* a-InGaZnO (In:Ga:Zn = 2:1:1), O atom (bonded to 3 In and 1 Ga; 3.65 Å from the defect) at an O vacancy (charge +2; the missing O was bonded to 3 In; nearest metals In at 2.2 Å, In at 2.5 Å, Ga at 2.7 Å, Zn at 2.7 Å and Zn at 2.8 Å): r²SCAN (remark: not checked against measurements; a learned potential made the glass; includes a lasting rearrangement of the glass; without the cell's charged background, about 0.2 eV higher per unit of positive charge; with the core hole its sign may differ) O 1s XPS binding energy shift (initial-state approximation) referenced to the mean of all O sites in the defect-free film 0.80 eV, initial-state oxygen 1s core-electron binding energy minus that of the same atom without the defect 0.18 eV
* surface step BHOC(CF3)(CHC(CF3)(O))* → BOC(CF3)(CHC(CF3)(O))* + H* on the Ir(111) surface: optB88-vdW//rev-vdW-DF2 (remark: the same calculation in rev-vdW-DF2 missed its lab check; the barrier may be too low, as DFT didn't follow the whole path) forward activation barrier from the adsorbed reactant 0.38 eV
* a-InGaZnO (In:Ga:Zn = 4:2:3), O atom (bonded to 2 In and 1 Zn at 1.95 to 2.06 Å), defect-free, quenched sample 3: LAK on r²SCAN geometries (remark: such values missed their lab check; a learned potential made the glass) ¹⁷O quadrupolar coupling constant C_Q 4.80 MHz
* ligand substitution in aqueous medium according to [Cu(H2O)4]⁺ + C6H4N3⁻ → [Cu(C6H4N3)(H2O)] + 3 H2O, ligand, in any protonation state: benzotriazole: ωB97M-V/C-PCM//B3LYP-D4 with no outer waters (remark: the same calculation in ωB97M-V/SMD missed its lab check) log K for binding at 25 °C 10.8
* a-InGaZnO (In:Ga:Zn = 10:1:1), In atom (bonded to 5 O; 2.81 Å from the defect) at interstitial H (charge -1; as a hydroxyl; nearest metals In at 2.5 Å, In at 2.6 Å, In at 2.8 Å, In at 2.8 Å and Zn at 3.4 Å): LAK on r²SCAN geometries (remark: such values missed their lab check, which had only other elements; a learned potential made the glass; it may ionize in a larger cell; metals trap two of the electrons, and in HSE06 such forms are almost never as stable as charge +1) ¹¹⁵In NMR quadrupolar coupling parameter C_Q -341 MHz
* electron-impact ion-pair formation from gas-phase AcOH giving rearranged CH2C(O)OH⁺ and H⁻, parent molecule: acetic acid: r²SCAN-D4//ωB97X-D3(BJ) (remark: not checked against measurements) thermodynamic threshold energy at 0 K 11.76 eV
* reaction SiI* + H* → HI* + Si* on Si-terminated Mo5Si3(110): r²SCAN+rVV10//rev-vdW-DF2 (remark: not checked against measurements) reaction energy with each species adsorbed separately 1.69 eV
* gas-phase reaction Hf(NMe2)4(PMe3) → Hf(NMe2)4 + PMe3: ωB97M-V//PBE0-D3(BJ) (remark: not checked against measurements) enthalpy of bond dissociation at 298 K 49.8 kJ mol⁻¹, ΔrG (298 K, 1 bar) -5 kJ mol⁻¹, ΔrG (500 K, 1 bar) -43 kJ mol⁻¹, ΔrG (700 K, 1 bar) -80 kJ mol⁻¹
* the gas-phase ion-pair formation e⁻ + InF3(CO) → InF2(CO)⁺ + F⁻ + e⁻: r²SCAN-D4//ωB97X-D3(BJ) (remark: not checked against measurements) thermodynamic threshold energy at 0 K 9.53 eV
* aqueous conversion of C6H9NO6 (singlet, protonated at amine N and carboxyl O ×2) to C6H9NO6 (singlet, closed by a hydrogen bond from an acidic OH to another of its oxygens, protonated at carboxyl O ×3), ligand, in any protonation state: nitrilotriacetate: r²SCAN-D4/SMD//B3LYP-D4 with no outer waters (remark: not checked against measurements) standard free energy change ΔG° at 25 °C 4.7 kJ mol⁻¹
* AlH2(CH2CHCH2)(ads) → AlH(CH2CHCH2)(ads) + H(ads) on RhAl(110) with mixed Al/Rh termination: r²SCAN+rVV10//rev-vdW-DF2 (remark: this method puts whole depositions too far uphill) reaction energy with each species adsorbed separately -0.13 eV
* low-density a-InGaZnO4 model with ρ = 5.53 g·cm⁻³, O atom (bonded to 1 In, 1 Ga and 2 Zn; 3.59 Å from the defect) at an O vacancy holding one H (charge +1; as H on metal; the missing O was bonded to 2 In and 1 Ga; nearest metals In at 2.1 Å, In at 2.2 Å, Ga at 2.9 Å, Zn at 3.8 Å and Zn at 4.1 Å): r²SCAN (remark: not checked against measurements; a learned potential made the glass; without the cell's charged background, about 0.2 eV higher per unit of positive charge; with the core hole its sign may differ) O 1s XPS binding energy shift (initial-state approximation) referenced to the mean of all O sites in the defect-free film 0.36 eV, initial-state oxygen 1s core-electron binding energy minus that of the same atom without the defect 0.09 eV
* a-SiO2 (4.1 OH/nm²), C atom (in a molecule with no bond to the surface; bonded to H, O and C) of intact adsorbed benzaldehyde, coverage 0.69 per nm²: HSE06 ΔSCF on r²SCAN+rVV10 geometries (remark: its lab check passed, but had no case like this; one small patch, and a learned potential made the glass; the surface is metastable, as it has a lower form; at best metastable, as a reacted form is lower) carbon 1s ionisation energy referred to the adsorbate-free surface's vacuum level after calibration against a single measured line 293.44 eV
* rutile titanium(IV) oxide in #136, silver at the titanium position, with the pure elements as reservoirs: HSE06 (remark: a hybrid suits this metal reservoir poorly; not checked against measurements) defect formation energy with EF halfway between the VBM and CBM 10.82 eV, defect charge state q (EF at midgap) -2 e, formation energy E_f of the defect with charge +1 for a Fermi level at the top of the valence band 11.55 eV, formation energy E_f of the defect with charge 0 for a Fermi level at the top of the valence band 12.19 eV, formation energy E_f of the defect with charge -1 for a Fermi level at the top of the valence band 13.01 eV, formation energy E_f of the defect with charge -2 for a Fermi level at the top of the valence band 14.23 eV
* aluminium (Al) in #225, V_Al migration, path: a nearest-neighbour hop: r²SCAN diffusion energy barrier 0.78 eV
* aqueous-phase Si–C bond cleavage by H2O in a SiF3-CH3 cluster model of low-k organosilicate glass, 4 further explicit waters, in pure water, associative path: ωB97M-V/SMD//B3LYP-D4 (remark: this method missed its lab check) electronic energy of the pre-reaction complex with respect to the separated reactants -18.6 kJ mol⁻¹, relative electronic energy of TS1 (Si–O bond forming, separated reactants = 0) -16.0 kJ mol⁻¹, Eel(INT1, adduct) − Eel(separated reactants) -26.9 kJ mol⁻¹, electronic energy of TS2 (H transfer) relative to the separated reactants -15.6 kJ mol⁻¹, E_elec rel. to isolated reactants (2nd intermediate, adduct) -26.2 kJ mol⁻¹, Eel(TS3, Si–C breaking and H transfer) − Eel(separated reactants) 96.0 kJ mol⁻¹
* CH2CH* + O* → CH2C* + OH* on Ru(10-15): optB88-vdW//rev-vdW-DF2 (remark: the same calculation in rev-vdW-DF2 missed its lab check) activation barrier from reactants adsorbed at infinite separation 1.26 eV
* 4H-SiC (000-1) surface with the remaining sites H-covered, reaction PH2* → PH* + H* (decomposition of an adsorbed fragment; the group's H moves to a surface C atom that is two bonds from its site) at two neighbouring top atoms (C-PH2 and bare C), 0.98 nm² cell: RPBE//r²SCAN+rVV10 (remark: not checked against measurements) energy of reaction -0.94 eV
* amorphous In-Ga-Zn oxide (In:Ga:Zn = 1:1:2), O atom (bonded to 3 In and 1 Ga; 3.28 Å from the defect) at an O vacancy holding one H (charge -1; as H on metal; the missing O was bonded to 3 In and 1 Zn; nearest metals Zn at 1.9 Å, In at 2.2 Å, In at 2.6 Å, In at 3.1 Å and Zn at 3.7 Å): HSE06 on r²SCAN geometries (remark: such values missed their lab check; a learned potential made the glass; metals trap two of the electrons, and in HSE06 such forms are almost never as stable as charge +1; includes a lasting rearrangement of the glass) ¹⁷O quadrupolar coupling constant C_Q 1.42 MHz
* the aqueous conversion of [InF(H2O)5]²⁺ (octahedral, singlet) to [InF(H2O)6]²⁺ (pentagonal bipyramidal, singlet), balanced by liquid water: ωB97M-V/SMD//B3LYP-D4 with no outer waters (remark: not checked against measurements) standard free energy change ΔG° at 25 °C 19.5 kJ mol⁻¹
* gas-phase reaction AlCl2(NMe2) → AlHCl2 + MeN=CH2: PBE0-D3(BJ) size of the imaginary frequency along the reaction coordinate at the transition state 564 1/cm, transition-state C-H bond length (bond being broken) 1.774 Å, transition-state Al-N bond length (bond being broken) 1.929 Å, TS Al-H bond distance (bond being made) 1.694 Å
* gaseous Si(allyl)Me3, name: (allyl)trimethylsilane: ωB97M-V//ωB97X-D3(BJ) (remark: not checked against measurements) vertical ionization energy 8.88 eV, ionization energy (adiabatic) 8.18 eV
* amorphous Si3N4 with 4.3 NH2 and 4.3 NH per nm², reaction [C2H3O2]* + Mo(C6H6)2 → [C2H3O2]Mo(C6H6)* + C6H6 at a full inhibitor layer of acetic acid (bound by AcOH + NH2* → C2H3O2* + NH3; 4.3 per nm²), 1.16 nm² cell, gas at 10 Pa: transition-state theory on r²SCAN+rVV10 (remark: not checked against measurements; a structure isn't fully relaxed; from a constrained structure, not a true saddle; its edge-sharing tetrahedra may be unusually reactive; one patch of a glass that a learned potential made; the product can fall back, so it assumes a further step that takes 1 s; the slab has a lower form; the true top may be higher; with estimated vibrations) base-10 logarithm of the per-site net rate in s⁻¹ at 150 °C, assuming no competing reactions -12.1, base-10 logarithm of the per-site net rate in s⁻¹ at 250 °C, assuming no competing reactions -10.3, base-10 logarithm of the per-site net rate in s⁻¹ at 350 °C, assuming no competing reactions -8.2
* solution-phase equilibrium [PbF(H2O)3]⁺ ⇄ [PbF(OH)(H2O)2] + H⁺ (solvent: water): PBE0-D3(BJ)/SMD//B3LYP-D4 with 12 explicit outer waters (remark: the same calculation in ωB97M-V/SMD missed its lab check; the method's mean absolute error on like measurements is 2.2 log units) pK_a at 25 °C 4.6